{"compound": "AlGa₇Te₄Se₄", "system": "freestanding sheet", "method": "DFT-PBE", "remark": "doubtful: it includes the strain energy of another functional's geometry", "E_mix (reference: Ga₂TeSe and Al₂TeSe sheets of the same type) [meV/atom]": -9.580}